According to PBE0, HfTe3O8 in Ia-3 has a theoretical band-gap energy of 6.05 eV. According to r2SCAN+rVV10, ThNI (thorium nitride iodide) in P4/nmm, #129 has a theoretical minimum vertical gap of the isolated monolayer minus its band gap of 0.09 eV, an IP of the freestanding monolayer of 6.18 eV, a vacuum level difference across the freestanding monolayer of 0.00 eV, a theoretical bandgap difference ΔE_g (isolated layer minus bulk crystal) of 0.07 eV and an areal magnetization of an isolated monolayer of 0 μB per nm². According to r2SCAN, ScY₂O₃Cl₃ in C2/m, #12 has a theoretical density of 3.67 g/cm^3 and an E_coh of 6.12 eV atom⁻¹. At the r2SCAN+D4 level, Zr₄Si₃Te₅ in P4̄2m, #111 shows a total magnetic moment per atom of 0.00 μB per atom. At the r2SCAN+rVV10 level, the (403̄) surface plane of La₈Ca₃N₉H₂ in C2/m, #12 shows a WF of 2.08 eV. According to VASP (PBEsol with hybrid band edges), Na-doped SnSe (10^19.45 cm⁻³) grown at 700 °C with an anion share of 1 has a log10 p (cm^-3) of 19.83, a log10 of the compensating charge density in e/cm³ of 16.03, a log₁₀(solubility/cm⁻³) of 20.44 and a dopant chemical potential relative to saturation of -0.359 eV. At the DFT code (PBEsol) level, Si: the Si(001) surface with 1 B, 1 Cl and 2 Si added, structure 61b71c shows an energy relative to the starting structure of 0.37 eV. At the r2SCAN level, Zr₂Hf in C2/m, #12 shows a theoretical density of 8.80 g/cm^3, an E_coh of 5.92 eV atom⁻¹ and a density of states at the Fermi energy of 0.723 per eV per atom. According to PBE, the (101̄1) surface plane of AlSrGe in P6̄m2, #187 has a specific surface energy of 0.58 J m-2. According to r2SCAN, W₃Ta₅ZrLa in P4/nmm, #129 has an atomic volume of 19.5 Å3/atom. According to r2SCAN, InLaSi in Imma, #74 has a total magnetic moment per atom of 0.00 μB per atom. According to r2SCAN, SnPtTb in Pnma, #62 has an atomic volume of 21.9 Å3/atom.